Calculated properties

r2SCAN+D3(BJ) run on MgGeN2(11-20) surface in P3m1, 9.7 Å film finished: electron affinity = 3.75 eV
DFT (LDA) run on Cd2AsI in P3m1 finished: bulk modulus = 32 GPa